formula & space group & measured & method & remark & formation energy from the elements [eV atom⁻¹] \\
\hline
B2 MgAg & Pm-3m, #221 & formation enthalpy = -0.19 eV/atom & PBE & - & -0.3 \\
Na2Ti3Cl8 & R-3m & - & r2SCAN+rVV10 & doubtful: it includes the strain energy of another functional's geometry & -1.9 \\